DFT results

r2SCAN predicts that Hf3Ag4 intermetallic (space group I4/mmm) has a number of interstitial electrons per formula unit of 0.13. r2SCAN gives Y5Pt2Bi (space group I4/mcm) a number of interstitial electrons per formula unit of 0.15.